DFT results

With r²SCAN on HSE06 geometries, we obtain for Li on Al's site next to Zn on Al's site in wurtzite AlN (space group P63mc) (charge 0, spin 3/2, about Cs symmetry, nucleus: N with 3 Al at 1.89 to 1.92 Å and 1 Li at 2.13 Å, with the most spin, mean of 2 alike) a quadrupole coupling eQVzz/h of ¹⁴N of 5.08 MHz and a net spin on the atom (in its Voronoi cell) of 0.685 electrons.